Cu4CoSi2S7 in C2 | r2SCAN meta-GGA (remark: not the ground state) | formation energy: -0.6 eV per atom